Computed values

We ran r2SCAN meta-GGA on PdDySb (space group P6_3mc) and found that its real permittivity ε′ at 633 nm is 18 and its absorptive part ε2 of the complex permittivity for 633 nm light is 13.
When barium hafnium sulfide (space group R-3c) is calculated with r2SCAN meta-GGA, the occupation n_5p per Ba atom is 6.0, the VBM-referenced center of mass of the occupied Ba 5p partial DOS is -12.18 eV, the occupation n_5d per Hf atom is 2.7, the occupation n_3p per S atom is 4.9 and the VBM-referenced center of mass of the occupied S 3p partial DOS is -2.05 eV.